First-principles data

| Crystal | Space group | Functional | Volume [Å^3/atom] |
|---|---|---|---|
| orthorhombic Ti₂AlSb | #47 | PBE | 17.8 |
| Fe2CoNi | P4/mmm | EAM (force field) | 11.4 |